Computed values

YAgHfS4 (Imma); r2SCAN; E_form: -1.71 eV/atom
cubic Co2 In1 Mn1 (Fm-3m, #225); HSE06 (remark: doubtful); E_form: -0.16 eV/atom
rhombohedral Ag1 C2 Pd1 (R-3m, #166); PBEsol; E_form: 1.65 eV/atom
RbMgTeI (P3m1); PBEsol; E_form: -1.15 eV/atom
rhombohedral Au1 Ba1 Ge1 Sr1 (R3m, #160); PET-MAD-S 1.6 (machine-learned potential); E_form: -0.66 eV/atom
tetragonal C1 In2 Ti6 (P4/mmm, #123); PBEsol; E_form: -0.41 eV/atom
rhombohedral Co2 Cu3 Ni1 Sn6 (R-3, #148); SOGGA; E_form: -0.15 eV/atom
orthorhombic Cu3 Ru1 (Pmmm, #47); PET-MAD-S 1.6 (machine-learned potential); E_form: 0.20 eV/atom